Simulation summary

r²SCAN+rVV10 predicts that ZnY2Te4 (Pnma, no. 62) has a formation energy of -1.32 eV/atom. r²SCAN+rVV10 predicts that SrBa2Sb2 (P-3m1, no. 164) has a formation energy of -1.23 eV/atom. r²SCAN+rVV10 gives GdInBr6 (C2) a formation energy of -1.53 eV/atom. r²SCAN gives AgRuLa3 (P-1, no. 2) a formation energy of -0.28 eV/atom. r²SCAN+rVV10 gives Ba4N2IBr (R-3m, no. 166) a formation energy of -1.40 eV/atom. r²SCAN predicts that Cu2Pd5Mg (I4/mmm, no. 139) has a formation energy of -0.27 eV/atom. r²SCAN predicts that calcium metaniobate (C2/m, no. 12) has a formation energy of -3.11 eV/atom. Experiment gives CaNb2O6 (Pbcn) a formation enthalpy of -2675.2 kJ/mol (298 K). r²SCAN gives Ru4Sr11O24 (I4_1/a, no. 88) a formation energy of -2.26 eV/atom.